cubic Sr4TeS3 (space group Pm-3m, No. 221) | WC (remark: doubtful: it includes the strain energy of another functional's geometry) | excess enthalpy over a mechanical mixture of Fm-3m SrS and Fm-3m SrTe: 85.03 meV/atom